Computed values

We ran TASK on an As dangling bond (backed by one As, one Ga and one In) with added OH near the interface of Al2O3 on As-terminated In0.5Ga0.5As(001) (0.9 Å into the In0.5Ga0.5As from interface 1, the upper As-terminated (001) face of In0.5Ga0.5As against Al2O3) (remark: one site in one model; a lower structure may be missing; the passivant doesn't stay bonded at the defect; the defect moves or rebonds away from this site; the same calculation in HSE06 missed its lab check) and found that its thermodynamic charge transition level ε(-1/-2) referenced to the In0.5Ga0.5As valence band maximum is 0.42 eV.